Formula & Symmetry & Case & Functional & Remark & Result \\
\hline
GeSn2S5Se & P3m1 & - & r²SCAN+D3(BJ) & - & mass density 4.512 g/cm3; mean NN distance 2.537 Å; cell parameter a 3.608 Å; lattice parameter c 17.93 Å; average Ge-site bond length (6 nearest neighbors) 2.514 Å \\
Ga$_{2}$NiCuCa & I$\bar{4}$m2, tetragonal & - & SevenNet-l3i5 (machine-learned potential) & - & lowest optical phonon frequency at Γ (imaginary shown as negative) 66.86 1/cm \\
ordered Mg$_{0.75}$Zn$_{0.25}$Se & I$\bar{4}$2m, tetragonal & - & r2SCAN & - & lowest optical phonon frequency at Γ (imaginary shown as negative) 80.91 1/cm; ε$_{∞}$ (isotropic average) 4.684; mean long-wavelength refractive index 2.164; optical birefringence (extraordinary minus ordinary) 0.001 \\
In$_{3}$Zn$_{3}$Co$_{3}$Zr$_{2}$Hf & Imm2, orthorhombic & +1.5% biaxial strain in the (001) plane & vdW-DF-cx & - & E(ε) − E(0) 2.171 meV atom⁻¹; mean in-plane stress σ$_{∥}$ (positive = tensile) 1.551 GPa \\
Pt$_{2}$FeCr & I$\bar{4}$m2, tetragonal & - & r2SCAN & without LO-TO splitting & highest-frequency Γ mode without LO–TO splitting 218 1/cm \\
Sn$_{2}$Pb$_{2}$S$_{3}$Se & R$\bar{3}$m, rhombohedral & -4.5% uniaxial strain along [0001] & LDA & - & lowest optical phonon frequency at Γ (imaginary shown as negative) -32.65 1/cm \\
tetragonal BaO$_{2}$ & I4/mmm, tetragonal & +1.5% shear strain between [001] and [110] & WC & - & E(ε) − E(0) 0.304 meV atom⁻¹; shear stress τ 0.410 GPa \\
RuNbVTa & P4mm, tetragonal & - & HSE06 & - & lowest optical phonon frequency at Γ (imaginary shown as negative) 134.7 1/cm \\
Zn$_{3}$Ni$_{2}$IrZr$_{3}$ & P$\bar{6}$2m, hexagonal & - & r2SCAN & - & cell parameter a 7.076 Å; lattice parameter c 3.296 Å; mass density 9.056 g/cm3; mean NN distance 2.619 Å \\
Ag$_{2}$MgSiS$_{4}$ & P$\bar{4}$2m, tetragonal & - & PET-OMat-S (machine-learned potential) & - & elastic stiffness constant C$_{44}$ 23.24 GPa; Hill-averaged Poisson ratio 0.351; polycrystalline longitudinal sound velocity 4.720 km s⁻¹; polycrystalline transverse sound velocity 2.263 km s⁻¹; Debye temperature (elastic) 270.0 K \\
Pb4GeSn3 & Amm2 & - & rev-vdW-DF2 & - & DOS near E$_{F}$ (about ±0.2 eV) 0.215 states/eV per atom \\
FeAlSr$_{6}$O$_{2}$ & Fm$\bar{3}$m, cubic & - & SevenNet-l3i5 (machine-learned potential) & - & K$_{0}$ 33 GPa \\